First-principles data

Calculations on tetragonal LiRaAgAs₂ (space group I-4m2, no. 119) with HISS yield a calculated band gap of 0.00 eV. Calculations on the (010) orthorhombic ordered Rb₀.₅K₀.₅C surface (space group Pnma, no. 62) (8.6 Å thick) with r²SCAN+D3(BJ)-ATM yield a calculated smallest direct gap of 3.228 eV. Calculations on the (100) tetragonal ordered Mg₀.₂Cd₀.₈O surface (space group I-4, no. 82) (7.8 Å thick) with DFT (PBEsol) yield a mean distance to the nearest neighbour of 2.030 Å, a distance between the film's outermost nuclei of 6.904 Å and a shortest distance between two atoms of 1.930 Å. With r2SCAN meta-GGA, we obtain for Sb substituting for Sn in SnGe3Te4 (space group R3m) (1 in 4) a lattice constant a of 8.480 Å, a lattice constant c of 11.43 Å, a mean distance from the doped site to its 6 nearest neighbours of 3.105 Å and a change in volume per atom of -0.248 %.